Computed values

PET-OMat-S+D3(BJ) (machine-learned potential) gives PbBeZn2Se4 (No. 156) a volume per atom of 23.9 Å3/atom. PBEsol gives IrCu4 (Immm) (on the lattice of IrNi4) a calculated electronic band gap of 0.00 eV. TPSS predicts that AgAlO2 (No. 194) (biaxially strained by +2.4% in the (11-20) plane) has a median ħω of optical transitions of 4.529 eV, an energy relative to the unstrained structure of 15.24 meV atom⁻¹ and an average in-plane stress (tensile positive) of 8.931 GPa. PET-OMAD-S (machine-learned potential) predicts that AuSn4InSb4 (No. 3) (pressure: 1.5 GPa) has a volume per atom of 25.8 Å3/atom. r²SCAN+D3(BJ) gives TiSeS4 (No. 10) (biaxially strained by -2.4% in the (100) plane) a threshold energy for strong absorption (10 per micrometer) of 1.145 eV, a reflectance at 589 nm of 34.35 %, an optical constant n at 589 nm of 3.000, an extinction coefficient κ (λ = 589 nm) of 1.510, an optical constant n at 193 nm of 0.885 and an extinction coefficient κ (λ = 193 nm) of 2.178. SOGGA11 gives Chevrel-phase UMo6S8 (biaxially strained by +2% in the (10-10) plane) a calculated electronic band gap of 0.00 eV. HSE06+D3(BJ) predicts that C12H4Br4O2 (No. 14) has a calculated direct band gap of 1.742 eV. r2SCAN predicts that Al6GaP4As3 (R3m) (+1.6% biaxial strain in the (0001) plane) has a volume per atom of 22.0 Å3/atom. PBEsol gives CoPd2 (No. 63) (AFM ↑↓↑↓) an average distance from each atom to its closest neighbor of 2.607 angstrom. PBEsol+DMFT predicts that TiCo (No. 221) has a largest lasting magnetic moment of any d shell in the paramagnetic regime of 0.413 μ_B, a largest instantaneous d-electron local moment of 1.625 μ_B and a quasiparticle mass enhancement factor m*/m_b of 1.583. rSCAN predicts that BeCu2I4 (I-42m) (remark: doubtful: it includes the strain energy of another functional's geometry) has an enthalpy of formation of -0.53 eV per atom. HSE06 gives Cs2CdPb (Cmcm) a calculated electronic band gap of 0.61 eV.